- Mo$_{3}$VS$_{3}$Se$_{5}$ (P3m1, #156), As substitutional on Se (As$_{Se}$) (site 4 of 5), 1 in 15: r2SCAN electronic density of states near the Fermi level (within about 0.4 eV) 0.284 states/eV per atom, spin polarization ratio near the Fermi energy -9.64 %, net spin magnetization integrated over the cell 2.991 μ_B, maximum local spin moment 1.032 μ_B
- Mn$_{2}$CoAl (P4mm, #99): r2SCAN electronic density of states near the Fermi level (within about 0.4 eV) 0.657 states/eV per atom, spin polarization ratio near the Fermi energy -21.94 %, maximum local spin moment 3.398 μ_B
- Zr2PdGe2 (P4/mbm), neutral Ge vacancy, 30-atom cell: r2SCAN electronic density of states near the Fermi level (within about 0.4 eV) 0.510 states/eV per atom
- IrCo3Si2 (Pmc21), neutral Co-on-Ir antisite, 24-atom cell: r2SCAN electronic density of states near the Fermi level (within about 0.4 eV) 0.603 states/eV per atom, spin polarization ratio near the Fermi energy -41.86 %, net spin magnetization integrated over the cell 11.54 μ_B, maximum local spin moment 1.426 μ_B
- Ti$_{4}$TaAl$_{2}$C$_{3}$ (R3m, #160), B substitutional on C (B$_{C}$) (site 3 of 3), 1 in 12: r2SCAN electronic density of states near the Fermi level (within about 0.4 eV) 0.340 states/eV per atom
- Ca$_{2}$Cu$_{4}$GeAs$_{3}$ (P$\bar{4}$m2, #115), neutral As-on-Cu antisite defect (As$_{Cu}$) (site 1 of 3), 30-atom cell: r²SCAN+D3(BJ) electronic density of states near the Fermi level (within about 0.4 eV) 0.213 states/eV per atom
- Mo2V2S3Te5 (P3m1), neutral V-on-Te antisite (site 5 of 5), 36-atom cell: r²SCAN+rVV10 (remark: doubtful) electronic density of states near the Fermi level (within about 0.4 eV) 0.296 states/eV per atom, spin polarization ratio near the Fermi energy -12.50 %, net spin magnetization integrated over the cell 4.23 μ_B, maximum local spin moment 2.319 μ_B
- Zr$_{4}$CuN$_{2}$ (P2$_{1}$/m, #11), neutral Zr monovacancy (V$_{Zr}$) (3-fold site), 28-atom cell: r2SCAN electronic density of states near the Fermi level (within about 0.4 eV) 0.540 states/eV per atom